Calculated properties

Calculations on antisite disorder in Pd2Si (space group P-62m) (long-range order parameter 0.90, where 1 is ordered and 0 random) with r2SCAN on PBEsol geometries (remark: a cell changed shape, which a film might not allow) yield a density of states at the Fermi level of 0.21 states/(eV atom) and an energy above the perfect crystal of 0.070 eV/atom.
Calculations on an unsupported 1.71-nm-thick nanosheet with (0001) faces, made of hexagonal Ru (ruthenium) (space group P6₃/mmc, #194) (8 atomic layers thick, top surface covered by an ordered hydrogen overlayer at 7.9 atoms nm⁻²) with r2SCAN yield a density of states at the Fermi level (per atom of the conductor) of 0.886 states/(eV atom).
With PBEsol + non-self-consistent spin-orbit coupling on rescaled r2SCAN geometries, we obtain for an unsupported Ø 1.01 nm nanowire with [100] axial orientation, made of tetragonal TaAs (tantalum arsenide) (space group I4₁md, #109) (Ta₈As₈ per period, 16 atoms in total) (remark: partly reconstructed from the ideal cut) a density of states at the Fermi level of 0.583 states/(eV atom).
Calculations on randomly distributed Cu vacancies in monoclinic CuAl (space group C2/m, #12) (c = 6.0/100 per lattice site, or 12% relative to Cu sites only) with PBEsol yield a density of states at the Fermi level of 0.22 states/(eV atom).
Calculations on randomly located boron interstitial defects (B_i) in cubic Cu (copper) (space group Fm-3m, #225) (N_defects/N_sites = 2.9/100) with r2SCAN on PBEsol geometries yield a density of states at the Fermi level of 0.28 states/(eV atom).
Calculations on an unsupported Ø 0.61 nm nanowire with [110] axial orientation, made of cubic PtAl (space group P2₁3, #198) (Al₇Pt₇ per period, 14 atoms in total) with PBEsol + non-self-consistent spin-orbit coupling on rescaled r2SCAN geometries (remark: partly reconstructed from the ideal cut) yield a density of states at the Fermi level of 0.418 states/(eV atom).
Calculations on randomly distributed substitutional B on C sites in cubic TaC (tantalum carbide) (space group Fm-3m, #225) (c = 2.9/100 per lattice site, or 6% relative to C sites only) with PBEsol yield a density of states at the Fermi level of 0.31 states/(eV atom).
With r2SCAN on PBEsol geometries, we obtain for randomly distributed substitutional Al on Ru sites in cubic RuAl (ruthenium aluminide) (space group Pm-3m, #221) (c = 2.8/100 per lattice site, or 6% relative to Ru sites only) a density of states at the Fermi level of 0.67 states/(eV atom).
Calculations on randomly placed Al vacancies in Al3Nb (space group I4/mmm) (D022 structure, 12.0 per 100 lattice sites, or 16% of the Al sites) with r2SCAN on PBEsol geometries (remark: the lattice partly rebuilt itself on relaxing; a cell changed shape, which a film might not allow; not fully relaxed) yield a density of states at the Fermi level of 0.46 states/(eV atom).
With RPBE on rescaled r2SCAN geometries, we obtain for a free-standing 0.45 nm thick (100) film of RhAl (space group Pm-3m) (3 atomic layers, both faces Al-terminated) (remark: the relaxation wasn't fully converged; functionals differ widely on its moments) a density of states at the Fermi level of 0.893 states/(eV atom).
With LDA on PBEsol geometries, we obtain for randomly placed N vacancies in Ta2N (space group P-3m1) (6.1 per 100 lattice sites, or 18% of the N sites) (remark: a cell changed shape, which a film might not allow) a density of states at the Fermi level of 0.48 states/(eV atom).
Calculations on an unsupported Ø 0.59 nm nanowire with [100] axial orientation, made of cubic RhSi (rhodium silicide) (space group P2₁3, #198) (Rh₅Si₅ per period, 10 atoms in total) with r2SCAN (remark: partly reconstructed from the ideal cut) yield a density of states at the Fermi level of 0.0931 states/(eV atom).
Calculations on an unsupported 0.64-nm-thick nanosheet with (110) faces, made of cubic IrAl (space group Pm-3m, #221) (3 atomic layers thick, top surface covered by an ordered nitrogen overlayer at 7.9 atoms nm⁻²) with PBEsol on rescaled r2SCAN geometries yield a density of states at the Fermi level (per atom of the conductor) of 0.718 states/(eV atom).
Calculations on antisite mixing between the sublattices of monoclinic Al₈Mo₃ (space group C2/m, #12) (S_LRO = 0.01, versus 1 for the ordered crystal and 0 for random site occupancy) with LDA on PBEsol geometries (remark: a cell changed shape, which a film might not allow) yield a density of states at the Fermi level of 0.54 states/(eV atom) and an energy above the perfect crystal of 0.246 eV/atom.
Calculations on an unsupported 1.17-nm-thick nanosheet with (110) faces, made of cubic Au (gold) (space group Fm-3m, #225) (8 monolayers) with PBEsol + non-self-consistent spin-orbit coupling on rescaled r2SCAN geometries yield a density of states at the Fermi level of 0.314 states/(eV atom).
With r2SCAN on PBEsol geometries, we obtain for randomly distributed Ni vacancies in orthorhombic Ni₂Si (dinickel silicide) (space group Pnma, #62) (c = 12.0/100 per lattice site, or 18% relative to Ni sites only) a density of states at the Fermi level of 0.42 states/(eV atom).
Calculations on an unsupported Ø 0.6 nm nanowire with [111] axial orientation, made of cubic Mo₃Al (space group Pm-3n, #223) (Al₄Mo₁₂ per period, 16 atoms in total) with PBEsol + non-self-consistent spin-orbit coupling on rescaled r2SCAN geometries (remark: functionals differ widely on its moments; its moments gain little, and may vanish with more k-points; run without spin, though it may be magnetic) yield a density of states at the Fermi level of 0.966 states/(eV atom).
With LDA on PBEsol geometries, we obtain for randomly placed Pt vacancies in PtSi (space group Pnma) (12.0 per 100 lattice sites, or 24% of the Pt sites) (remark: the perfect host distorts too; a cell changed shape, which a film might not allow) a density of states at the Fermi level of 0.26 states/(eV atom).
Calculations on a free-standing 1.29 nm thick (100) film of NiAl (space group Pm-3m) (9 atomic layers, both faces Al-terminated, with 6.1 Cl atoms/nm² adsorbed in an ordered layer on the top face) with r2SCAN yield a density of states at the Fermi level (per atom of the conductor) of 0.432 states/(eV atom).
With RPBE on rescaled r2SCAN geometries, we obtain for an unsupported 1.78-nm-thick nanosheet with (101) faces, made of tetragonal WSi₂ (tungsten disilicide) (space group I4/mmm, #139) (atomic layers: 18, termination: Si on W (both surfaces), as-cut outer layer spacing: 0.99 Å) a density of states at the Fermi level of 0.412 states/(eV atom).
Calculations on a free-standing 3.05 nm thick (001) film of TiAl (space group P4/mmm) (indices of the four-atom cell, 15 atomic layers, both faces Al-terminated) with r2SCAN yield a density of states at the Fermi level of 0.749 states/(eV atom).
With r2SCAN on PBEsol geometries, we obtain for randomly located boron interstitial defects (B_i) in cubic Mo (molybdenum) (space group Im-3m, #229) (N_defects/N_sites = 6.0/100) a density of states at the Fermi level of 0.61 states/(eV atom).
With RPBE on rescaled r2SCAN geometries, we obtain for a free-standing 1.15 nm thick (111) film of Al (space group Fm-3m) (5 atomic layers, with 7.3 O atoms/nm² adsorbed in an ordered layer on the top face) a density of states at the Fermi level (per atom of the conductor) of 0.421 states/(eV atom).
Calculations on an unsupported 2.31-nm-thick nanosheet with (100) faces, made of cubic Ir (iridium) (space group Fm-3m, #225) (12 monolayers) with PBEsol + non-self-consistent spin-orbit coupling on rescaled r2SCAN geometries yield a density of states at the Fermi level of 1.02 states/(eV atom).